Calculated properties

## Hf4Ta3Hg2B12 in P-3m1
DFT (r2SCAN) results
formation energy: -0.8 eV per atom

## Ce4Si3 in I-43d
r2SCAN+rVV10 results
formation energy: -0.6 eV per atom

## CuGa2Al(NH3)Se5 in Pmn21
rev-vdW-DF2 results
formation energy: -0.5 eV per atom

## BaReSbO7 in R-3
DFT (r2SCAN) results
formation energy: -2.1 eV per atom

## Ba3GeI2 in C2/m
hybrid DFT (HSE06) results
formation energy: -1.4 eV per atom

## LiAg2CeF6 in Fm-3m
r2SCAN+U results
formation energy: -2.7 eV per atom

## Hg3In2O6 in C2/m, no spin
DFT (r2SCAN) results
formation energy: -1.0 eV per atom

## LuMo(PO4)3 in R-3
DFT (r2SCAN) results
formation energy: -2.6 eV per atom

## KNa2Zr5Ni4Cu2Sn6 in P3m1
DFT (r2SCAN) results
formation energy: -0.5 eV per atom

## Sc7HfW11SbO48 in P1
DFT (r2SCAN) results
formation energy: -2.7 eV per atom

## MoPt3 in C2/m
DFT-PBEsol results
formation energy: -0.3 eV per atom

## WCo5 in P63/mmc
DFT (r2SCAN) results
formation energy: 0.2 eV per atom